DFT results

CrB(010) deposited on ZnCl2(010) by r2SCAN+rVV10 → minimum atom–atom distance between film and substrate 2.17 Å, interfacial dipole energy -1.30 eV